DFT results

When an N atom (in C6H18N3Ti; bonded to 2 C and Ti; one of 2 alike) of the adsorbed product of the step Ti(NMe2)4 → Ti(NMe2)3* + NMe2* on bare Ge(100) p(2×2) surface with tilted dimers (coverage 0.78 per nm²) is calculated with r²SCAN+rVV10 (remark: the product may have lower forms), the shortest bond length N-C is 1.44 Å, the longest bond length N-C is 1.45 Å, the bond length N-Ti is 1.87 Å and the height above the adsorbate-free surface's top heavy atom is 3.1 Å.
When an N atom (bonded to 2 C and Ta) of intact adsorbed Ta(NtBu)(NEt2)3 on bare alpha-Al2O3 (0001) (coverage 0.73 per nm²) is calculated with r²SCAN+rVV10 (remark: partly dissociated, with a bond stretched by over 18%), the shortest bond length N-C is 1.46 Å, the longest bond length N-C is 1.48 Å, the bond length N-Ta is 1.97 Å and the height above the adsorbate-free surface's top heavy atom is 3.8 Å.